Relaxed structures from a DFT study of W(NtBu)2(NMe2)2 adsorbed on bare β-Ga2O3(010)

They can include metastable forms and reference structures, such as a clean host or a free molecule. Learned potentials proposed many of the starting structures, and made any amorphous part.

A slab (C12Ga72H30N4O108W), relaxed in r2SCAN+rVV10 with the first 60 atoms held:
227
Lattice="14.7104 0 0 -4.4115 14.0154 0 0 0 32" pbc="T T F"
O 10.529 1.025 5.001
O 0.819 1.221 5.014
O 5.479 1.308 5.036
O 12.677 3.371 5.035
O 2.627 3.458 5.014
O 7.628 3.654 5
O -0.749 5.696 5.001
O 4.252 5.893 5.014
O 8.912 5.98 5.036
O 1.399 8.043 5.035
O 6.06 8.13 5.014
O 11.061 8.326 5
O 2.684 10.368 5.001
O 7.685 10.564 5.014
O -2.365 10.651 5.036
O 4.832 12.714 5.035
O 9.493 12.801 5.014
O -0.217 12.998 5
Ga 7.073 2.058 5.366
Ga -0.6 2.213 5.404
Ga 4.045 2.466 5.404
Ga 11.083 2.62 5.366
Ga 10.506 6.73 5.366
Ga 2.833 6.885 5.404
Ga 7.478 7.138 5.404
Ga -0.194 7.292 5.366
Ga -0.771 11.402 5.366
Ga 6.266 11.557 5.404
Ga 10.911 11.809 5.404
Ga 3.239 11.964 5.366
Ga 9.795 0.164 6.471
Ga 1.655 0.593 6.488
Ga 1.79 4.086 6.488
Ga 8.361 4.515 6.47
Ga -1.482 4.836 6.471
Ga 5.088 5.264 6.488
Ga 5.223 8.758 6.488
Ga 11.794 9.187 6.47
Ga 1.95 9.508 6.471
Ga 8.521 9.936 6.488
Ga 8.656 13.43 6.488
Ga 0.517 13.858 6.47
O 8.092 1.125 6.574
O 10.064 3.553 6.574
O 11.525 5.797 6.574
O -1.213 8.225 6.574
O 0.247 10.469 6.574
O 2.22 12.897 6.574
O 3.432 1.175 6.684
O 13.146 1.251 6.723
O 5.011 3.428 6.723
O 0.014 3.504 6.684
O 6.865 5.846 6.684
O 1.868 5.923 6.723
O 8.444 8.1 6.723
O 3.447 8.176 6.684
O 10.298 10.518 6.684
O 5.301 10.595 6.723
O -2.834 12.771 6.723
O 6.88 12.847 6.684
O -0.809 5.798 8.047
O 5.628 1.115 8.147
O 10.485 1.122 8.055
O 0.914 1.194 8.128
O 2.544 3.483 8.107
O 7.654 3.569 8.08
O 12.501 3.565 8.111
O 9.048 5.781 8.131
O 4.358 5.867 8.114
O 5.987 8.134 8.078
O 1.242 8.236 8.109
O 11.098 8.245 8.059
O 2.655 10.445 8.058
O -2.203 10.469 8.128
O 7.771 10.551 8.085
O 9.43 12.806 8.08
O -0.165 12.914 8.082
O 4.686 12.903 8.112
Ga 7.382 1.755 8.191
Ga 13.987 2.205 8.243
Ga 4.167 2.463 8.233
Ga 10.743 2.933 8.208
Ga 10.802 6.442 8.178
Ga 2.715 6.875 8.223
Ga 7.611 7.136 8.215
Ga -0.524 7.602 8.199
Ga -0.446 11.106 8.201
Ga 6.144 11.553 8.238
Ga 2.928 12.256 8.174
Ga -3.637 11.833 8.252
Ga 9.84 0.123 9.536
Ga -1.505 4.814 9.524
Ga 1.956 9.46 9.54
O -0.025 3.464 9.646
Ga 1.719 4.111 9.629
Ga 8.312 4.544 9.584
Ga 5.179 8.759 9.578
Ga 11.773 9.221 9.553
Ga 8.588 9.952 9.588
O 6.896 12.784 9.646
Ga 8.644 13.448 9.583
Ga 0.502 13.857 9.606
Ga 1.657 0.609 9.714
O 8.201 1.149 9.7
O 3.439 1.214 9.671
O 13.285 1.241 9.72
O 9.919 3.519 9.735
Ga 5.101 5.241 9.659
O 11.549 5.797 9.691
O 2.056 5.907 9.697
O 6.873 5.909 9.707
O 3.447 8.08 9.666
O 8.317 8.13 9.685
O -1.305 8.249 9.709
O 0.358 10.524 9.722
O 5.494 10.555 9.728
O 10.341 10.577 9.675
O 2.163 12.891 9.684
O 4.866 3.415 9.757
O -2.972 12.806 9.751
O -0.728 5.804 10.977
O 1.23 8.253 11.031
O 2.876 10.369 11.03
O 4.722 12.836 11.046
O 10.682 1.066 11.054
O 12.481 3.551 11.068
O 10.921 8.266 11.091
O 5.66 1.162 11.174
Ga 4.039 2.397 11.21
O 2.467 3.518 11.216
O 7.388 3.618 11.167
O 9.04 5.823 11.164
Ga 7.611 7.216 11.218
O 5.865 8.071 11.183
O -2.169 10.541 11.15
O 7.893 10.518 11.227
Ga 2.965 12.202 11.226
O 9.32 12.812 11.214
O -0.211 12.952 11.188
O 0.898 1.237 11.302
Ga 7.43 1.748 11.282
Ga 13.98 2.251 11.314
Ga 10.75 2.902 11.315
Ga 10.851 6.417 11.31
Ga 2.682 6.831 11.285
Ga -0.506 7.592 11.306
Ga -0.384 11.124 11.348
Ga 6.198 11.491 11.321
Ga -3.635 11.905 11.345
O 4.467 5.705 11.361
Ga 9.692 0.095 12.349
Ga 13.149 4.842 12.351
Ga 4.864 9.025 12.392
Ga -2.774 9.219 12.393
Ga 1.87 9.468 12.363
Ga 8.935 9.565 12.414
Ga 8.257 13.778 12.351
Ga 8.497 4.524 12.483
Ga 5.574 4.703 12.469
O 1.605 6.101 12.547
Ga 0.79 13.879 12.519
O 3.391 1.2 12.555
Ga 1.564 4.323 12.637
O 8.326 1.154 12.735
O 13.137 1.382 12.737
O -0.167 3.671 12.705
O 2.247 12.808 12.719
Ga 1.693 0.486 12.834
O 9.921 3.524 12.791
O 11.697 5.791 12.779
O 8.263 7.994 12.758
O -1.354 8.226 12.777
O 3.274 8.265 12.756
O 10.494 10.338 12.83
O 0.471 10.463 12.809
O 5.432 10.616 12.769
O -2.953 12.754 12.803
O 6.707 12.96 12.758
O 4.77 3.173 13.004
O 7.05 5.447 13.132
H 3.879 5.514 13.714
N 2.489 4.011 14.35
N 5.099 0.493 14.384
H 6.741 1.831 14.453
W 3.633 2.122 14.468
H 7.163 0.129 14.602
C 3.34 5.201 14.607
H 9.847 13.953 14.585
N 2.06 1.105 14.733
H -0.626 12.866 14.698
H 2.719 6.063 14.848
C 6.43 0.882 14.886
H 14.167 1.638 15.025
H 1.084 12.531 15.012
H -2.895 12.541 15.054
C 0.293 13.278 15.115
H 0.694 3.273 15.197
H 0.852 5.04 15.223
C 1.389 4.092 15.345
C 14.446 0.651 15.392
H 4.041 4.998 15.416
C 1.199 0.548 15.819
H 6.392 0.973 15.971
C -2.899 13.069 16.009
N 4.186 2.551 16.075
H 13.797 0.384 16.229
H 0.135 13.502 16.175
H 1.796 4.054 16.355
H 5.959 4.525 16.368
H 6.853 3.015 16.544
H -1.947 12.925 16.516
H -3.682 12.638 16.637
C 6.129 3.67 17.023
C 1.402 1.247 17.157
H 0.998 2.257 17.164
C 4.814 2.934 17.323
H 2.46 1.29 17.405
H 3.689 4.797 17.528
H 5.772 1.011 17.754
H 0.891 0.674 17.933
H 6.56 4.037 17.956
C 3.875 3.882 18.089
C 5.088 1.717 18.22
H 2.921 3.399 18.302
H 4.167 1.192 18.47
H 4.342 4.154 19.037
H 5.543 2.061 19.151

A slab (C12Ga72H30N4O108W), relaxed in r2SCAN+rVV10 with the first 60 atoms held:
227
Lattice="14.7104 0 0 -4.4115 14.0154 0 0 0 32" pbc="T T F"
O 10.529 1.025 5.001
O 0.819 1.221 5.014
O 5.479 1.308 5.036
O 12.677 3.371 5.035
O 2.627 3.458 5.014
O 7.628 3.654 5
O -0.749 5.696 5.001
O 4.252 5.893 5.014
O 8.912 5.98 5.036
O 1.399 8.043 5.035
O 6.06 8.13 5.014
O 11.061 8.326 5
O 2.684 10.368 5.001
O 7.685 10.564 5.014
O -2.365 10.651 5.036
O 4.832 12.714 5.035
O 9.493 12.801 5.014
O -0.217 12.998 5
Ga 7.073 2.058 5.366
Ga -0.6 2.213 5.404
Ga 4.045 2.466 5.404
Ga 11.083 2.62 5.366
Ga 10.506 6.73 5.366
Ga 2.833 6.885 5.404
Ga 7.478 7.138 5.404
Ga -0.194 7.292 5.366
Ga -0.771 11.402 5.366
Ga 6.266 11.557 5.404
Ga 10.911 11.809 5.404
Ga 3.239 11.964 5.366
Ga 9.795 0.164 6.471
Ga 1.655 0.593 6.488
Ga 1.79 4.086 6.488
Ga 8.361 4.515 6.47
Ga -1.482 4.836 6.471
Ga 5.088 5.264 6.488
Ga 5.223 8.758 6.488
Ga 11.794 9.187 6.47
Ga 1.95 9.508 6.471
Ga 8.521 9.936 6.488
Ga 8.656 13.43 6.488
Ga 0.517 13.858 6.47
O 8.092 1.125 6.574
O 10.064 3.553 6.574
O 11.525 5.797 6.574
O -1.213 8.225 6.574
O 0.247 10.469 6.574
O 2.22 12.897 6.574
O 3.432 1.175 6.684
O 13.146 1.251 6.723
O 5.011 3.428 6.723
O 0.014 3.504 6.684
O 6.865 5.846 6.684
O 1.868 5.923 6.723
O 8.444 8.1 6.723
O 3.447 8.176 6.684
O 10.298 10.518 6.684
O 5.301 10.595 6.723
O -2.834 12.771 6.723
O 6.88 12.847 6.684
O 10.468 1.129 8.045
O 5.615 1.11 8.132
O 0.919 1.193 8.113
O 2.551 3.461 8.08
O 7.663 3.568 8.06
O 12.518 3.571 8.105
O -0.775 5.776 8.057
O 9.075 5.793 8.123
O 4.337 5.879 8.086
O 5.995 8.135 8.08
O 1.256 8.231 8.115
O 11.113 8.245 8.08
O 2.641 10.464 8.06
O 7.777 10.539 8.125
O 9.409 12.827 8.108
O -0.187 12.908 8.073
O 4.659 12.909 8.115
Ga 7.371 1.765 8.181
Ga 13.989 2.206 8.217
Ga 4.178 2.466 8.225
Ga 10.755 2.933 8.198
Ga 10.829 6.437 8.197
Ga 2.71 6.88 8.239
Ga 7.635 7.155 8.247
Ga -0.502 7.587 8.173
O -2.212 10.461 8.151
Ga -0.456 11.094 8.196
Ga 6.14 11.546 8.247
Ga -3.675 11.81 8.233
Ga 2.903 12.274 8.205
Ga 9.779 0.146 9.522
Ga -1.477 4.796 9.537
Ga 2.001 9.469 9.546
Ga 1.749 4.085 9.584
Ga 8.338 4.548 9.551
Ga 5.152 5.271 9.591
Ga 5.213 8.774 9.586
Ga 11.784 9.188 9.603
O 6.834 12.812 9.646
Ga 8.579 13.46 9.624
Ga 0.467 13.881 9.576
Ga 1.671 0.57 9.654
O 8.121 1.122 9.697
O 3.436 1.232 9.708
O 13.3 1.247 9.682
O 0.01 3.41 9.665
O 4.865 3.454 9.706
O 9.972 3.576 9.709
O 2.06 5.883 9.73
O 6.906 5.899 9.667
O 11.635 5.859 9.719
O 3.464 8.114 9.653
O 8.311 8.132 9.735
O -1.267 8.22 9.685
Ga 8.534 9.948 9.7
O 0.36 10.484 9.707
O 5.431 10.584 9.728
O 10.312 10.561 9.668
O 2.085 12.868 9.729
O -2.975 12.762 9.759
O 10.548 1.13 10.981
O 12.5 3.594 11.027
O -0.555 5.698 11.031
O 7.489 3.597 11.094
O 9.109 5.869 11.142
O 1.295 8.172 11.053
O 2.839 10.421 11.081
O -0.417 12.938 11.131
O 4.635 12.869 11.104
O 5.612 1.157 11.157
O 2.422 3.407 11.199
O 4.462 5.851 11.228
Ga -0.46 7.531 11.224
O 5.897 8.13 11.209
O 11.062 8.286 11.18
O -2.188 10.504 11.189
Ga 10.907 11.747 11.208
O 9.341 12.886 11.211
O 0.986 1.066 11.332
Ga 7.418 1.748 11.316
Ga 13.94 2.176 11.259
Ga 4.159 2.525 11.256
Ga 10.768 2.92 11.307
Ga 10.89 6.458 11.341
Ga 2.771 6.824 11.318
Ga 7.657 7.242 11.336
O 7.771 10.604 11.267
Ga -0.411 11.081 11.293
Ga 6.137 11.588 11.319
Ga 2.883 12.263 11.322
Ga 9.718 0.168 12.358
Ga 1.412 4.377 12.39
Ga 8.506 4.555 12.392
Ga 13.14 4.806 12.366
Ga 5.513 4.899 12.408
Ga 4.849 9.082 12.373
Ga 1.848 9.442 12.366
Ga 0.62 13.872 12.447
Ga 2.039 0.105 12.506
O 12.88 1.452 12.544
Ga -2.647 9.188 12.516
O 10.222 10.584 12.555
Ga 8.433 13.69 12.629
O -1.194 8.117 12.717
O 6.71 13.02 12.709
O 8.263 1.114 12.782
O 4.845 3.331 12.769
O -0.169 3.611 12.769
O 9.92 3.554 12.778
O 7.068 5.683 12.825
O 11.735 5.795 12.806
O 1.995 5.963 12.768
O 8.37 8.115 12.761
O 3.284 8.296 12.766
Ga 8.51 9.874 12.829
O 0.46 10.476 12.761
O 5.435 10.655 12.797
O 2.043 12.878 12.798
O 3.577 0.857 13.001
O -3.06 12.529 13
H 0.318 1.006 13.594
N 9.407 13.404 14.326
N -2.843 9.763 14.383
W 10.473 11.473 14.45
C 0.021 0.544 14.54
H 10.425 8.207 14.543
H -1.109 10.964 14.56
H -0.826 9.234 14.699
N 8.848 10.532 14.722
H 7.271 8.262 14.773
H 6.227 10.83 14.78
H 12.082 7.733 14.948
H 14.204 1.357 15.041
C 11.342 8.534 15.036
C -1.513 10.038 14.963
H 0.888 0.258 15.136
H 7.555 12.789 15.109
H 12.28 0.507 15.262
C 8.317 13.525 15.327
H 8.729 7.988 15.705
C 7.783 8.525 15.698
C 7.983 10.043 15.841
C 6.591 10.697 15.801
H -1.601 10.112 16.046
N -3.65 11.913 16.045
H 11.134 8.723 16.093
H -1.68 13.696 16.154
H 5.888 10.051 16.33
H 6.582 11.66 16.31
H 8.697 13.375 16.338
H 7.186 8.181 16.544
H -0.93 12.14 16.522
C -1.598 12.908 16.905
C 8.624 10.306 17.196
H 0.491 0.293 17.299
H 9.562 9.761 17.296
H 8.82 11.367 17.343
C -2.979 12.333 17.258
H -2.316 10.322 17.819
H -1.147 13.341 17.8
C -3.81 13.434 17.939
H 7.945 9.97 17.982
H 9.909 13.067 18.208
C -2.829 11.177 18.257
H 10.91 10.849 18.621
H -3.304 13.743 18.855
H -2.244 11.522 19.111

The free adsorbate (C12H30N4W), relaxed in r2SCAN+rVV10:
47
C12H30N4W
W 0.188 0.144 -0.725
C 1.962 -0.135 2.708
C 1.603 1.135 1.93
C 2.842 2.026 1.787
C 0.493 1.901 2.659
N 1.144 0.777 0.617
H 2.738 -0.694 2.181
H 1.085 -0.776 2.804
H 2.327 0.112 3.707
H 2.595 2.93 1.227
H 3.224 2.317 2.768
H 3.631 1.495 1.251
H -0.391 1.27 2.763
H 0.217 2.792 2.094
H 0.826 2.206 3.654
C -2.288 -1.068 1.88
C -2.242 -1.532 0.421
C -1.879 -3.02 0.357
C -3.605 -1.299 -0.242
N -1.252 -0.788 -0.305
H -1.314 -1.211 2.349
H -2.541 -0.007 1.929
H -3.034 -1.632 2.444
H -1.832 -3.353 -0.681
H -0.904 -3.188 0.817
H -2.623 -3.622 0.884
H -3.863 -0.239 -0.214
H -4.385 -1.861 0.275
H -3.578 -1.621 -1.285
C -1.712 1.777 -2.467
N -0.426 1.664 -1.807
C 0.383 2.853 -1.995
H -1.588 1.904 -3.551
H -2.311 0.887 -2.288
H -2.265 2.652 -2.096
H 0.593 3.023 -3.059
H 1.333 2.759 -1.47
H -0.135 3.744 -1.612
C 2.831 -1.078 -1.65
N 1.385 -1.038 -1.741
C 0.877 -2.03 -2.67
H 3.174 -2.075 -1.34
H 3.186 -0.348 -0.926
H 3.294 -0.86 -2.622
H 1.184 -3.042 -2.369
H 1.261 -1.853 -3.684
H -0.212 -2.001 -2.708
